With DFT-PBEsol, we obtain for ScIn2N3 (P-3m1) ((0001) in-plane biaxial strain of -1.5%) a softest optical mode frequency at q = 0 (negative if unstable) of 110.5 cm⁻¹. With PET-MAD-S 1.6 (machine-learned potential), we obtain for Rb2KI3 (P-3m1) a softest optical mode frequency at q = 0 (negative if unstable) of 40.37 cm⁻¹. Calculations on Ca4Pt (Pm-3m) with DFT-PBEsol yield a softest optical mode frequency at q = 0 (negative if unstable) of 55.33 cm⁻¹. Calculations on Pt3TeSSe4 (P3m1) ((0001) in-plane biaxial strain of +1%) with r2SCAN+D3(BJ) yield a softest optical mode frequency at q = 0 (negative if unstable) of 28.20 cm⁻¹. With MACE-MPA-0 (machine-learned potential), we obtain for Sr2Nb2S7 (Cmc21) (remark: doubtful: it relaxed to a cell whose proportions differ from the given one's by over 8%) a softest optical mode frequency at q = 0 (negative if unstable) of 26.54 cm⁻¹. Calculations on W2Si (I4/mcm) with DFT-HSE06 yield a softest optical mode frequency at q = 0 (negative if unstable) of 104.3 cm⁻¹. With DFT-HSE06, we obtain for SrRu2GeAs (I4mm) ((001) in-plane biaxial strain of +2%) a softest optical mode frequency at q = 0 (negative if unstable) of 112.7 cm⁻¹. With BEEF-vdW, we obtain for ZnAl2SiN4 (I-42m) a softest optical mode frequency at q = 0 (negative if unstable) of 203.6 cm⁻¹. Calculations on VTaCSe2 (P3m1) ((11-20) in-plane biaxial strain of -0.75%) with HSE06+D3(BJ) yield a softest optical mode frequency at q = 0 (negative if unstable) of 118.8 cm⁻¹. With DFT-HSE06, we obtain for PdPtH6 (R-3) a softest optical mode frequency at q = 0 (negative if unstable) of 148.4 cm⁻¹. Calculations on K4InI3Br2 (C2/m) with DFT-r2SCAN yield a softest optical mode frequency at q = 0 (negative if unstable) of 16.80 cm⁻¹, an average high-frequency dielectric constant of 3.222 and a polarization-averaged long-wavelength refractive index of 1.795. With DFT-PBEsol, we obtain for La3CoSb (Pm-3m) a softest optical mode frequency at q = 0 (negative if unstable) of 51.15 cm⁻¹. With DFT-PBEsol, we obtain for Fr2K3Cl5 (C2/m) a softest optical mode frequency at q = 0 (negative if unstable) of 31.02 cm⁻¹, an average high-frequency dielectric constant of 2.490 and a polarization-averaged long-wavelength refractive index of 1.578. Calculations on Ge3Si3C2 (Pmm2) with GFN1-xTB (tight binding) yield a softest optical mode frequency at q = 0 (negative if unstable) of 78.26 cm⁻¹. With DFT-r2SCAN, we obtain for SrCa3Sn2O8 (Pm) a softest optical mode frequency at q = 0 (negative if unstable) of 103.9 cm⁻¹. With rVV10, we obtain for CdF2 (P3m1) a softest optical mode frequency at q = 0 (negative if unstable) of 41.62 cm⁻¹. With DFT-PBEsol, we obtain for Y2IrSi (Amm2) a softest optical mode frequency at q = 0 (negative if unstable) of 91.93 cm⁻¹. Calculations on Sr3Bi2Se4Te2 (R-3m) with rVV10 yield a softest optical mode frequency at q = 0 (negative if unstable) of 22.53 cm⁻¹. Calculations on Ta2Fe (P-3m1) (under 2.5 GPa pressure) with SevenNet-l3i5 (machine-learned potential) yield a softest optical mode frequency at q = 0 (negative if unstable) of 20.24 cm⁻¹. Calculations on Ba2Sr3Pd (Immm) (-2.4% equibiaxial strain in (001), other strain components zero) with DFT-PBEsol yield a softest optical mode frequency at q = 0 (negative if unstable) of 29.13 cm⁻¹. Calculations on InTe (Fm-3m) ((111) in-plane biaxial strain of +1.2%) with DFT-PBEsol yield a softest optical mode frequency at q = 0 (negative if unstable) of 86.27 cm⁻¹. Calculations on B2CTe (I-42d) with DFT-PBEsol yield a softest optical mode frequency at q = 0 (negative if unstable) of 173.1 cm⁻¹. With DFT-PBEsol, we obtain for B2S3 (Cmc21) a softest optical mode frequency at q = 0 (negative if unstable) of 154.7 cm⁻¹, an average high-frequency dielectric constant of 7.545 and a polarization-averaged long-wavelength refractive index of 2.747. With DFT-r2SCAN, we obtain for Li2H4O2BrI (Pmm2) (uniaxial strain ∥ [001]: +0.5%) a softest optical mode frequency at q = 0 (negative if unstable) of 36.45 cm⁻¹, an average high-frequency dielectric constant of 2.979 and a polarization-averaged long-wavelength refractive index of 1.726.